DFT results

Q: What does r2SCAN+rVV10 give for the etch step (*O)3SiF + HCOOH(g) → (*O)2SiF(OCHO) + *OH (HCOOH breaking the Si-O back bond) on low-cristobalite SiO$_{2}$(101) carrying 4.9 single silanol (≡Si–OH) sites per nm² (cell area 1.63 nm²)?
A: The product Si-O bond length (new bond) is 1.67 Å and the product O-H bond length (new bond) is 0.97 Å.

Task: estimate the r2SCAN+rVV10 result for the etch step (*Si)2Si(OH)2 + H2O2(g) → (*Si)Si(OH)3 + *Si(OH) (H2O2 breaking the Si-Si back bond; once the site has reacted with 1 H2O) on mono-H-terminated Si(111), one H per top-layer Si (1.15 nm² supercell).
Answer: length of the new Si-O bond in the product (shorter of two) 1.67 Å and length of the new Si-O bond in the product (longer of two) 1.69 Å

Task: estimate the r2SCAN+rVV10 result for the reaction O-H* + Si(OEt)4 → O-Si(OEt)3* + EtOH (first ligand exchange) on hydroxylated monoclinic HfO$_{2}$($\bar{1}$11) surface with terminal and bridging OH densities of 2.3 and 2.3 nm⁻², respectively (1.31 nm² supercell).
Answer: bond distance of the new Si-O bond in the product state 1.71 Å

Task: estimate the r2SCAN+rVV10 result for the reaction SiMe3Cl → SiMe3* + Cl* (dissociative adsorption) on bare (0001) surface of α-Al$_{2}$O$_{3}$ (1.37 nm² supercell).
Answer: bond distance of the new Si-O bond in the product state 1.77 Å and bond distance of the new Cl-Al bond in the product state 2.14 Å